Calculated properties

| Compound | Case | Method | Ionization potential (IP) [eV] |
|---|---|---|---|
| SrCd2P2 | film, in (0001) orientation,, ≈15-Å-thick layer with the outermost Cd substituted by Zn, indices in the ordered crystal's lattice basis | HSE06@PBE | 5.4 |